First-principles data

an extra K atom in hydrogenated amorphous silicon nitride (SiN:H) with 20% H, Fermi level at mid-gap
functional: PBEsol on r2SCAN geometries
remark: not checked against measurements; the glass is a bond-switching model; the guest binds to a flaw of the glass in some cells
most stable charge state: 1 e